{"formula": "AlSb(100) surface", "sg": "P42/mnm", "case": "7.5 Å thick", "xc": "BLYP", "electron affinity [eV]": 4.30, "experimental value": "AlSb (cubic, F-43m): electron affinity = 3.6 eV"}
{"formula": "Sn4PSe3", "sg": "I4/mmm", "case": "(100) surface, 14.5 Å film", "xc": "PBEsol", "surface energy σ [J m-2]": 0.29}
{"formula": "AlBaGe", "sg": "P63/mmc", "xc": "PBEsol", "DOS near EF (about ±0.4 eV) [states/eV per atom]": 0.519}
{"formula": "Al2MgB6", "case": "film, in (10-10) orientation,, film thickness ca. 14 Å, Miller–Bravais indices {11-20} in the hexagonal parent, In substitution at the outermost Al positions", "xc": "HSE06", "remark": "doubtful", "work function Φ [eV]": 4.12}
{"formula": "RhMnTe(110) surface", "sg": "F-43m", "case": "10.7 Å thick", "xc": "HSE06", "remark": "doubtful: it includes the strain energy of another functional's geometry", "surface energy σ [J m-2]": 0.93}
{"formula": "Cd2Zn3S3Se2", "sg": "R3m", "xc": "AM05", "remark": "doubtful: it includes the strain energy of another functional's geometry", "enthalpy of formation [eV/atom]": -0.62}
{"formula": "ordered In0.25Al0.75P0.5Sb0.5", "sg": "Cmm2", "case": "silicon substitutional on antimony (SiSb), site fraction 1/8", "xc": "HSE06", "remark": "doubtful: it includes the strain energy of another functional's geometry", "substitutional energy [eV]": 1.35}
{"formula": "ordered SnS0.75Se0.75Te0.5", "sg": "Pm", "case": "arsenic substitutional on sulfur (AsS) (site 3 of 3), site fraction 1/6", "xc": "HSE06+D3(BJ)", "substitutional energy [eV]": 1.27}
{"formula": "HfPbO3(11-20) surface", "sg": "R-3", "case": "11.3 Å thick", "xc": "PBEsol", "ionization potential [eV]": 5.92}
{"formula": "L10 IrV", "sg": "P4/mmm", "xc": "PBEsol+DMFT", "largest local d moment surviving at long times in the paramagnet [Bohr magnetons]": 0.297, "largest unscreened (instantaneous) d-shell local moment [Bohr magnetons]": 1.865}
{"formula": "MnAlB", "sg": "C2/m", "case": "(010) surface, 5.8 Å film", "xc": "r2SCAN", "work function Φ [eV]": 4.41}
{"formula": "PtZrSSe3", "sg": "Pm", "case": "2D sheet, 1L", "xc": "PET-OMAD-S+D3(BJ) (machine-learned potential)", "cleavage energy [J m-2]": 0.80}